HSE06 on r2SCAN geometries predicts that a Ga atom (bonded to 4 O at 1.82 to 1.88 Å) (the higher in coupling of 2 such) in melt-quenched amorphous InGaZnO₄ (quench rate 3 K/ps) (pristine structure from quench run 8) (remark: such values missed their lab check; a learned potential made the glass) has a ⁷¹Ga NMR quadrupolar coupling parameter C_Q of 17.8 MHz.